Computed values

Fe2Co3Pt3 (space group P-4m2), +0.8% biaxial strain in the (001) plane by DFT (PBE) => average volume per atom 13.2 Å³ per atom
cubic FeCr$_{2}$S$_{4}$ (space group Fd$\bar{3}$m, #227) by DFT-LDA => total magnetic moment per atom 0.29 μ_B/atom [lab value: saturation moment per atom = 0.214 μB (spinel)]
tetragonal SiWO$_{5}$ (space group I4mm, #107) by HSE06@PBE => calculated band gap E$_{g}$ 3.51 eV
monoclinic Zr$_{3}$SiO$_{8}$ (space group P2/m, #10), fixed Ti$_{3}$SiO$_{8}$ cell by DFT (PBE) (remark: doubtful: a control may not isolate what it is meant to, or may not be quite as described) => calculated min. direct gap 2.963 eV